DFT results

According to rev-vdW-DF2 + harmonic transition-state theory, outdiffusion of hydrogen at the CoSi₂(111) surface with Si termination (2.0 H atoms/nm², from its most stable site 2.58 to 5.16 Å deep to that up to 2.58 Å deep, no tunneling) (remark: not checked against measurements; the thin clean slab is slightly more stable with its upper planes slid) has a log₁₀ k (T = 200 °C, k in s⁻¹) of 11.3, a log₁₀ k (T = 300 °C, k in s⁻¹) of 11.6 and a log₁₀ k (T = 400 °C, k in s⁻¹) of 11.9.